Compound & Symmetry & System & Method & Electronic density of states near the Fermi level (within about 0.2 eV) [states/eV per atom] \\
\hline
Si3CGe2 & Imm2 & (100) surface, 5.4 Å film & PBE & 0.391 \\
rutile-type ruthenium dioxide & - & (001)-oriented surface, 6.2 Å film & r2SCAN & 0.574 \\